DFT results

formula; space group; case; method; V/N [Å^3/atom]
ordered Si0.5Ge0.5; R-3m; -; DFT-PBEsol; 21.3
MgPbSeTe; P3m1; at 1.5 GPa; WC; 32.7
hafnium ditelluride; Fd-3m; -; DFT (LDA); 28.6
BiRuO3; R3m; -; DFT-PBEsol; 12.5